First-principles data

## Pr2Mo2C3 in P21/c
r2SCAN meta-GGA results
mean Pr Bader volume: 20.0 Å^3
mean Mo Bader volume: 15.5 Å^3
mean C Bader volume: 13.9 Å^3

## Rb₄KCu₃F₁₂ in I4/mmm
r2SCAN meta-GGA results
enthalpy of formation: -2.5 eV atom⁻¹

## SrRhSb in Pnma, 121Sb Mössbauer spectrum
r2SCAN meta-GGA results
Sb isomer shift δ (vs. InSb): 1.50 mm/s
electric quadrupole interaction parameter eQV_zz for antimony: -3.07 mm/s
main component Vzz of the EFG tensor at Sb: 7.00 ×10²¹ V/m²
asymmetry parameter η of the Sb EFG tensor: 0.20

## LaCu2Al9 in I41/amd
r2SCAN meta-GGA results
mean net atomic charge of La from Bader analysis: 1.33 e
mean net atomic charge of Cu from Bader analysis: -1.74 e
mean net atomic charge of Al from Bader analysis: 0.24 e

## Ta2PdSe2S4 in C2/m
r2SCAN+rVV10 results
real permittivity ε′ at 633 nm: 12
imaginary dielectric function ε2(633 nm): 5.7

## Ca₃Ga₂Si₂ in C2/m
r2SCAN meta-GGA results
volume: 24 Å³/atom

## C7H6K3N3O4PbS3 in P21/m
r2SCAN+rVV10 results
mean S Bader volume: 31.1 Å^3

## BiZrO4 in P-1
r2SCAN meta-GGA results
mean net atomic charge of Bi from Bader analysis: 2.34 e
mean net atomic charge of Zr from Bader analysis: 2.69 e
mean net atomic charge of O from Bader analysis: -1.26 e